HSE06 gives a Vac(Sn) (q = 0) center (site 2 of 2) in orthorhombic Sn₂Pb₂MgSe₅ (Imm2, No. 44) (30-atom supercell, referenced to the pure elements) (remark: doubtful: it includes the strain energy of another functional's geometry) a defect formation energy of 1.0 eV.
PBEsol predicts that the orthorhombic Ag₃Au₄ (110) surface (Immm, No. 71) (11.7 Å thin film) has a computed band gap of 0.0 eV.
r2SCAN gives monoclinic HfSc₂Lu₂N₄ (Cm, No. 8) a density of states within about 0.4 eV of the Fermi level of 0.331 states/eV per atom and an energy of mixing from Sc4HfN4 and Lu4HfN4 in the I4/m structure of 16.46 meV/atom.
WC predicts that the orthorhombic CuPd₃Fe (001) surface (Cmcm, No. 63) (7.7 Å thin film) has a density of states within about 0.2 eV of the Fermi level of 0.769 states/eV per atom, a spin polarisation near the Fermi level of -58.27 % and a largest spin moment on one atom of 3.281 μB.